Calculated properties

r2SCAN+rVV10 gives the etch step *TiBr + *Br → TiBr2(g) (the Ti is an adatom, and takes Br from the terrace) on Ti(0001) with 0.8 Br per nm² on its terrace (1.19 nm² cell) (remark: other bonds change too; r2SCAN+rVV10's magnetism here may be an artefact) a Ti-Br distance at the transition state (a bond that the reaction forms) of 3.43 Å, a Ti-Br distance at the transition state (a bond that the reaction breaks, shortest of 3) of 2.69 Å, a Ti-Br distance at the transition state (a bond that the reaction breaks, longest of 3) of 4.04 Å and a lower bound on the transition state's imaginary frequency of 53 cm-1.